Calculated properties

- GaNi2Mg3 in Fd-3m, #227, germanium-on-gallium substitution, 1 in 4: r2SCAN near-Fermi-level density of states (DOS, window half-width ≈ 0.4 eV) 0.429 states/eV per atom
- Sc4AsTe2Se2 in C2/m, #12: r2SCAN near-Fermi-level density of states (DOS, window half-width ≈ 0.4 eV) 0.373 states/eV per atom, Voigt–Reuss–Hill shear modulus 40.05 GPa, Young's modulus (Voigt–Reuss–Hill average) 97.59 GPa, E_mix (ref. Sc4AsSe4 and Sc4AsTe4, both I4/m) 23.98 meV/atom, Poisson's ratio (Voigt–Reuss–Hill average) 0.218, isotropic aggregate VP 4.716 km s⁻¹
- W12V14Ti in I4/mmm, #139: HISS near-Fermi-level density of states (DOS, window half-width ≈ 0.4 eV) 0.838 states/eV per atom
- Nb5Se4 in I4/m, #87: SCAN+rVV10 near-Fermi-level density of states (DOS, window half-width ≈ 0.4 eV) 0.505 states/eV per atom
- TaV5Ni2 in P-4m2: r2SCAN near-Fermi-level density of states (DOS, window half-width ≈ 0.4 eV) 1.254 states/eV per atom, E_mix (ref. Ta3Ni and V3Ni, both Pm-3n) 26.63 meV/atom
- Pd2Pt5Nb in I4/mmm, #139: r2SCAN near-Fermi-level density of states (DOS, window half-width ≈ 0.4 eV) 0.819 states/eV per atom
- Sc8P3Te3S in R-3m, neutral S interstitial, 30-atom cell: PBEsol near-Fermi-level density of states (DOS, window half-width ≈ 0.4 eV) 0.475 states/eV per atom
- Sc8Si3Te4Se in R-3m, #166, neutral native silicon interstitial, 32-atom cell: BEEF-vdW near-Fermi-level density of states (DOS, window half-width ≈ 0.4 eV) 0.439 states/eV per atom